Calculated properties

[DFT-PBEsol] Ca4AsTe2Cl (I4/mmm): mean electron mass = 0.34 electron masses
[DFT (r2SCAN)] RbH2PO3S (Cm): mean electron mass = 0.44 electron masses